amorphous-phase InGaZnO4, O atom (bonded to 1 In and 3 Zn at 1.85 to 2.24 Å), defect-free, quenched sample 4 / DFT-r2SCAN (remark: such values missed their lab check; a learned potential made the glass) / quadrupole coupling C_Q of ¹⁷O 3.17 MHz / field-gradient asymmetry η 0.59